formula, case, functional, remark, defect formation energy E_f for q = 0 [eV]
Zr on Si's site near the interface of Hf0.5Zr0.5O2/SiO2 on Si(001), "0.6 Å into the amorphous Hf0.5Zr0.5O2 from interface 3, the second interface of SiO2 with Hf0.5Zr0.5O2, at a site bonded to 4 O, Fermi level at the VBM of Si, against hcp Zr and Si", HSE06, one site in one model; a hybrid's energy for a metal is a doubtful reference; not checked against measurements, -0.52